Simulation summary

Task: estimate the B3PW91 result for GeScGaTe$_4$ (I$\bar{4}$).
Answer: theoretical energy gap 1.12 eV

Q: What does GGA-PBEsol give for LaSbO$_4$ (I4$_1$/a)?
A: The hole eff. mass (directional harmonic avg.) is 3.704 mₑ.

Task: estimate the r2SCAN meta-GGA result for a (311) slab of BaB$_6$ (Pm$\bar{3}$m) (d$_{slab}$ = 6.4 Å).
Answer: mean NN distance 1.860 Å, separation of the film's two opposite outermost atomic planes 5.468 Å and min. internuclear distance 1.590 Å

Task: estimate the GGA-PBEsol result for Ni$_6$TiGe$_6$ (P6/mmm).
Answer: K$_0$ 172 GPa

Q: What does HSE06 hybrid DFT give for a (010) slab of ZrSb (Cmcm) (d$_{slab}$ = 15.6 Å)?
A: The near-Fermi-level density of states (DOS, window half-width ≈ 0.2 eV) is 0.519 states/eV per atom.

Q: What does GGA-PBEsol give for the point defect V$_{K}^{0}$ in NaKCsP (P$\bar{3}$m1) (vs. pure elements, 32 atoms/cell)?
A: The formation enthalpy is 1.04 eV.

Task: estimate the GGA-PBEsol result for Au$_4$PtSc$_5$ (P4/mmm).
Answer: near-Fermi-level density of states (DOS, window half-width ≈ 0.2 eV) 0.728 states/eV per atom

Task: estimate the HSE06 hybrid DFT result for a (010) slab of Al$_2$InN$_3$ (Cc) (d$_{slab}$ = 4.9 Å).
Answer: γ$_{surf}$ 2.04 J/m2

Q: What does GGA-PBEsol give for the point defect Fe$_{Si}$ in Ru$_2$Si (Pnma) (1 in every 8 substituted)?
A: The substitution energy E$_{sub}$ is 1.66 eV.

Task: estimate the GGA-PBEsol result for BiFe$_2$SbO$_8$ (Immm) (remark: not the ground state; doubtful).
Answer: S-wave velocity of the polycrystalline material 3.166 km/s and elastic Debye temperature θ$_D$ 470.8 K

Task: estimate the optB86b-vdW result for the (101) surface of TiBi2 (I4/mcm) (4.5 Å film).
Answer: theoretical energy gap 0.00 eV

Q: What does GGA-PBEsol give for CrTl$_2$AgCl$_6$ (C2/m)?
A: The max. atomic spin moment m$_s$ is 2.742 Bohr magnetons.

Q: What does PET-MAD-S 1.6 (machine-learned potential) give for Al$_2$Ga$_3$N$_3$P$_2$ (R3m)?
A: The isotropic shear modulus μ (Hill approximation) is 70.22 GPa, the Young's modulus E in the Hill approximation is 177.7 GPa, the c$_{11}$ is 215.9 GPa, the c$_{12}$ is 63.49 GPa, the c$_{13}$ is 74.16 GPa and the c$_{33}$ is 292.6 GPa.

Q: What does optB88-vdW give for the point defect Ti$_{Ge}^{0}$ (next to 5 Ge, 2 Mo and 3 Ti) in Mo$_2$TiGe$_6$ (C222) (vs. pure elements, 36 atoms/cell) (remark: doubtful: it includes the strain energy of another functional's geometry)?
A: The formation enthalpy is -0.28 eV.

Q: What does r2SCAN meta-GGA give for a (110) slab of BaAsF (Cmcm) (d$_{slab}$ = 8.5 Å)?
A: The mean NN distance is 2.543 Å, the separation of the film's two opposite outermost atomic planes is 6.782 Å and the min. internuclear distance is 2.470 Å.

Q: What does r²SCAN+SOC give for the point defect V$_{Ta}^{0}$ (site 1 of 3) in NbTa$_4$Hf$_3$C$_8$ (P2/m) (vs. pure elements, 32 atoms/cell) (remark: doubtful: it includes the strain energy of another functional's geometry)?
A: The formation enthalpy is 5.69 eV.

Task: estimate the HSE06+D3 result for a nanosheet of SnHf$_4$S$_{10}$ (C2/m) (layer count 1).
Answer: mean NN distance 2.523 Å, z$_{max}$ − z$_{min}$ of the atomic positions 3.127 Å, unit-cell edge length a 3.621 Å and unit-cell edge length b 31.50 Å

Q: What does r²SCAN+SOC give for a neutral Mg-on-Cd antisite (site 2 of 5) in MgCd5HgTe7 (P1) (28-atom cell, from the pure elements) (remark: doubtful: it includes the strain energy of another functional's geometry)?
A: The formation enthalpy is -0.97 eV.

Task: estimate the r2SCAN meta-GGA result for a (110) slab of Hf$_2$ScCaN$_4$ (Imma) (d$_{slab}$ = 6.9 Å).
Answer: γ$_{surf}$ 1.37 J/m2

Task: estimate the DFT-LDA result for Ir$_5$MoTi$_4$ (P4/mmm).
Answer: near-Fermi-level density of states (DOS, window half-width ≈ 0.2 eV) 0.968 states/eV per atom

Task: estimate the HSEsol result for Ag substituting for Pd (site 3 of 3) in Pd5Zn6 (C2/m) (1 in 15).
Answer: near-Fermi-level density of states (DOS, window half-width ≈ 0.4 eV) 0.249 states/eV per atom

Q: What does rev-vdW-DF2 give for the point defect V$_{Pd}^{0}$ (8-fold site) in Pd$_2$Ti$_3$Hf (P4mm) (vs. pure elements, 24 atoms/cell) (remark: doubtful: it includes the strain energy of another functional's geometry)?
A: The formation enthalpy is 2.50 eV.

Task: estimate the r2SCAN meta-GGA result for Cr substituting for Fe in FeCuGe4 (Fmmm) (1 in 4).
Answer: substitution energy E$_{sub}$ 0.50 eV

Q: What does r2SCAN meta-GGA give for a (100) slab of Mo$_2$V$_5$ (C2/m) (d$_{slab}$ = 9.0 Å)?
A: The near-Fermi-level density of states (DOS, window half-width ≈ 0.2 eV) is 0.980 states/eV per atom.